[TPSS] Al3PtY4 (Pmm2, no. 25) (remark: doubtful: it includes the strain energy of another functional's geometry): formation energy = -0.62 eV/atom
[r²SCAN] FeMnNi4Pt2 (P-4m2, no. 115): formation energy = -0.26 eV/atom